Computed values

Crystal & Space group & Theory & Conduction-band effective mass [mₑ] \\
\hline
monoclinic Rb$_2$Y$_2$ZrSe$_6$ & C2/m & r2SCAN+rVV10 & 0.77 \\